DFT results

monoclinic ThB₂P₂O₁₀ (#13), no spin
functional: r2SCAN
D_calc: 3.80 g/cm3
cohesion energy: 6.37 eV/atom

triclinic Li₂B₅N₅(BH₄)₂ (#1)
functional: r2SCAN+rVV10
D_calc: 1.43 g/cm3
decomposition energy ΔEd (compound minus competing phases): 25 meV atom⁻¹
cohesion energy: 4.91 eV/atom

half-Heusler lithium zinc antimonide
functional: r2SCAN
D_calc: 5.28 g/cm3
decomposition energy ΔEd (compound minus competing phases): -48 meV atom⁻¹
cohesion energy: 2.32 eV/atom
experimental value: LiZnSb (GaGeLi type, P63mc): density 5.222 g/cm³

RhNbO4 (Cmm2)
functional: vdW-DF-cx
D_calc: 6.48 g/cm3
DOS(EF): 0.253 per eV per atom

tetragonal CsRu₂P₂ (#139)
functional: r2SCAN
D_calc: 5.74 g/cm3
cohesion energy: 4.75 eV/atom
DOS(EF): 0.448 per eV per atom

Cs2Pt3Se4 (Fmmm)
functional: PBE
D_calc: 6.85 g/cm3
decomposition energy ΔEd (compound minus competing phases): -21 meV atom⁻¹
cohesion energy: 3.89 eV/atom

Ni4PtGaAs (P4/mmm)
functional: PBEsol
D_calc: 10.84 g/cm3
DOS(EF): 0.15 per eV per atom

tetragonal Rb₃In₁₀ (#139)
functional: r2SCAN+rVV10
D_calc: 5.43 g/cm3
cohesion energy: 2.35 eV/atom
DOS(EF): 0.489 per eV per atom

rhombohedral AuSn₂Sb₇ (#160)
functional: PBEsol
D_calc: 7.89 g/cm3
DOS(EF): 0.49 per eV per atom

NaZnNbO4 (P3)
functional: r2SCAN
D_calc: 4.98 g/cm3
cohesion energy: 5.26 eV/atom

orthorhombic CaCu₂O₃ (#59)
functional: rev-vdW-DF2
D_calc: 4.83 g/cm3
decomposition energy ΔEd (compound minus competing phases): 58 meV atom⁻¹
DOS(EF): 0.27 per eV per atom

monoclinic OsPTe (#14)
functional: r2SCAN
D_calc: 10.25 g/cm3
decomposition energy ΔEd (compound minus competing phases): -54 meV atom⁻¹
cohesion energy: 5.02 eV/atom

Pt3Al (I4/mcm)
functional: r2SCAN
D_calc: 17.23 g/cm3
decomposition energy ΔEd (compound minus competing phases): -32 meV atom⁻¹
cohesion energy: 5.89 eV/atom
DOS(EF): 0.48 per eV per atom
experimental value: Pt3Al (phase not stated): density 17.453 g/cm³ (X-ray)

tetragonal mercury(II) bromide iodide (#105)
functional: r2SCAN+D4
D_calc: 6.06 g/cm3
decomposition energy ΔEd (compound minus competing phases): 24 meV atom⁻¹

trigonal CaAl₂Si₂ (#164)
functional: r2SCAN
D_calc: 2.38 g/cm3
decomposition energy ΔEd (compound minus competing phases): -68 meV atom⁻¹
cohesion energy: 4.08 eV/atom
DOS(EF): 0.09 per eV per atom

LiPaRh2 (Fm-3m)
functional: r2SCAN
D_calc: 10.83 g/cm3
decomposition energy ΔEd (compound minus competing phases): 159 meV atom⁻¹
cohesion energy: 5.29 eV/atom
DOS(EF): 0.95 per eV per atom

trigonal AgCdScI₆ (#149)
functional: r2SCAN+rVV10
D_calc: 5.36 g/cm3
decomposition energy ΔEd (compound minus competing phases): 14 meV atom⁻¹
cohesion energy: 2.86 eV/atom

tetragonal RbVTeO₆ (#76)
functional: r2SCAN
D_calc: 4.75 g/cm3
decomposition energy ΔEd (compound minus competing phases): 21 meV atom⁻¹
cohesion energy: 4.61 eV/atom

MgAl2As2Te2 (P-3m1)
functional: r2SCAN+rVV10
D_calc: 4.37 g/cm3
decomposition energy ΔEd (compound minus competing phases): 92 meV atom⁻¹
cohesion energy: 3.48 eV/atom
DOS(EF): 0.02 per eV per atom

orthorhombic KNa₅H₅F (#59)
functional: r2SCAN+rVV10
D_calc: 1.67 g/cm3
cohesion energy: 2.31 eV/atom

monoclinic CsPb₂S₂F (#8)
functional: r2SCAN
D_calc: 6.15 g/cm3
cohesion energy: 3.55 eV/atom

Ca3Zn2As2H4 (R-3m)
functional: r2SCAN
D_calc: 3.60 g/cm3
decomposition energy ΔEd (compound minus competing phases): 78 meV atom⁻¹
cohesion energy: 2.90 eV/atom

rhombohedral Ho₂AgBiO₆ (#146)
functional: r2SCAN
D_calc: 8.45 g/cm3

tetragonal ordered Sn₀.₂₅Ge₀.₂₅Si₀.₅ (#122)
functional: r2SCAN
D_calc: 4.26 g/cm3
decomposition energy ΔEd (compound minus competing phases): 100 meV atom⁻¹